First-principles data

Calculations on the reaction O-Mn(iPr-amd)* + HCOOH → O-Mn(O2CH)* + HiPr-amd (co-reactant's ligand exchange; following O-H* + Mn(iPr-amd)2 → O-Mn(iPr-amd)* + HiPr-amd; the grafted Mn is bonded to one O and one OH of the surface; iPr-amd = N,N'-diisopropylacetamidinato) on α-cristobalite SiO$_{2}$(101) with single silanols (one OH per surface Si) at 4.9 per nm² (slab model with a 1.63 nm² lateral cell) with HSE06-D3(BJ)//r2SCAN+rVV10 (remark: not checked against measurements) yield an adsorption energy before reaction (negative if bound) of -0.67 eV, a reaction energy (from the separated reactants to the separated products) of -0.03 eV, a reaction energy (from the separated reactants to the separated products, at the best site found) of -0.14 eV, a reaction energy (from the separated reactants to the adsorbed products, before desorption) of -1.68 eV and a desorption energy of the gaseous product of 1.65 eV.